Crystal, Space group, Case, Theory, Remark, Result
Mo3C2P, R32, -, GGA-PBE, -, DOS within ~0.4 eV of EF 0.295 states/eV per atom
PtCuAl3, "P3m1, #156", "neutral vacancy on the Pt sublattice, supercell of 30 atoms", GGA-PBE, -, DOS within ~0.4 eV of EF 0.226 states/eV per atom
InAs, R-3m, "Sn substituting for In, under +0.8% of biaxial strain in the (111) plane, 25% Sn", LDA, -, DOS within ~0.4 eV of EF 0.475 states/eV per atom
Si2CGe, P3m1, "B substituting for C (site 2 of 2), 25% B", r²SCAN, -, DOS within ~0.4 eV of EF 0.129 states/eV per atom
shandite-type Rh3Pb2S2, -, "Cl at the S position, 1 in every 8 substituted", GGA-PBEsol, -, DOS within ~0.4 eV of EF 0.510 states/eV per atom
Ag3Cu3Sn2, "Pmm2, #25", "Pd at the Ag position (site 2 of 2), ε_biaxial = -0.75%, strain plane (100) in the ordered-cell basis, doping level 1/12", LDA, -, DOS within ~0.4 eV of EF 0.263 states/eV per atom
zinc-blende Sn0.5Ge0.5, -, -, optB88-vdW, -, DOS within ~0.4 eV of EF 0.045 states/eV per atom
Mg6CuSb, "Amm2, #38", "Cd at the Mg position (next to 2 Cu and 10 Mg), 4.17% Cd-doped", r²SCAN, -, DOS within ~0.4 eV of EF 0.297 states/eV per atom
ordered Si0.5Ge0.25Sn0.25, "R3m, #160", "Mg at the Sn position, 1 in every 7 substituted", r²SCAN, -, DOS within ~0.4 eV of EF 0.142 states/eV per atom
B2 CuPd, -, "Ag at the Cu position, 1 in every 16 substituted", GGA-PBEsol, doubtful, DOS within ~0.4 eV of EF 0.649 states/eV per atom
BaMo6S8, "R-3, #148", "neutral vacancy on the S sublattice (4-fold site), supercell of 30 atoms", r²SCAN, "doubtful: the cells may differ in a second way, such as a distortion that only some of them made, so their differences needn't come from the stated change", DOS within ~0.4 eV of EF 0.396 states/eV per atom
SnGeSi, P3m1, -, GGA-PBE, -, DOS within ~0.4 eV of EF 0.075 states/eV per atom
SnSi2CGe2, "P1, #1", -, GGA-PBEsol, -, DOS within ~0.4 eV of EF 0.187 states/eV per atom
Y3Ag2AuMg3, "Amm2, #38", -, AM05, -, DOS within ~0.4 eV of EF 0.867 states/eV per atom
MgCu2-type ZrV2, -, "neutral vacancy on the Zr sublattice, supercell of 24 atoms", GGA-PBE, -, DOS within ~0.4 eV of EF 1.460 states/eV per atom
NbMo3S4Se4, Pm, "neutral S vacancy (site 1 of 4), 24-atom cell", r²SCAN+D3(BJ), -, DOS within ~0.4 eV of EF 0.158 states/eV per atom
SnMoS4, Pmmn, -, PBE+D3(BJ), -, DOS within ~0.4 eV of EF 0.372 states/eV per atom
half-Heusler VCoSb, -, -, GGA-PBEsol, doubtful, DOS within ~0.4 eV of EF 1.012 states/eV per atom; spin polarization near the Fermi level 82.48 %
Sn2RhVTe6, -, nanosheet, optB88-vdW, -, DOS within ~0.4 eV of EF 0.457 states/eV per atom; spin polarization near the Fermi level 59.52 %; maximum spin magnetic moment on a single atom 1.914 μ_B
VTaSe4, "P-6m2, #187", -, PBE+D3(BJ), -, DOS within ~0.4 eV of EF 0.571 states/eV per atom; spin polarization near the Fermi level -14.53 %; maximum spin magnetic moment on a single atom 0.834 μ_B
Re2WMoO12, "P4mm, #99", -, r²SCAN, -, DOS within ~0.4 eV of EF 0.155 states/eV per atom
Hf, Cmcm, -, GGA-PBEsol, -, DOS within ~0.4 eV of EF 0.912 states/eV per atom
Si4CGe3, "P1, #1", -, r²SCAN, -, DOS within ~0.4 eV of EF 0.062 states/eV per atom
TiNbH4, R-3m, "Zr substituting for Ti, 1 in 4", GGA-PBEsol, -, DOS within ~0.4 eV of EF 0.385 states/eV per atom